According to PBE+D3(BJ), Ca substituting for Sc in ScAgP2S6 (P-31c) (1 in 4) has a largest on-site spin moment of 0.191 μ_B. According to DFT-LDA, a sheet of CrI3 (P3112) (1 layer) has a largest on-site spin moment of 3.363 μ_B.